DFT results

Q: What does DFT (PBE) give for YNbO4 [No. 13]?
A: The conduction-band effective mass is 1.98 m_e.

Q: What does DFT-LDA give for WMoS2Te2 [No. 8]?
A: The conduction-band effective mass is 0.54 m_e.

Q: What does DFT (r2SCAN) give for Cs3SnPb2I9 [No. 164]?
A: The conduction-band effective mass is 0.16 m_e.

Q: What does rev-vdW-DF2 give for a 2D sheet of Mo2S3Se [No. 6] (2 layers)?
A: The conduction-band effective mass is 0.58 m_e.

Q: What does DFT-LDA give for a 2D sheet of hexagonal MoTe2 (3 layers)?
A: The conduction-band effective mass is 0.53 m_e.

Q: What does DFT (PBE) give for HfTiN2O [No. 9]?
A: The conduction-band effective mass is 1.63 m_e.

Q: What does DFT (PBEsol) give for Y2TaNbO8 [No. 1]?
A: The conduction-band effective mass is 1.44 m_e.

Q: What does PBE+D3 give for Al3P2As [Cm] (remark: doubtful)?
A: The conduction-band effective mass is 0.33 m_e.